| formula | space group | case | functional | electron band mass [m_e] |
|---|---|---|---|---|
| orthorhombic GaAlN2 | Pmc21, No. 26 | -3% [010] uniaxial strain, lateral dimensions fixed | DFT-PBEsol | 0.26 |